| formula | symmetry | method | formation energy [eV per atom] |
|---|---|---|---|
| tetragonal Sr2Cu4GaGe3 | P-4m2 | DFT-r2SCAN | -0.37 |
| rhombohedral BaSr3In3 | R-3m | DFT-r2SCAN | -0.45 |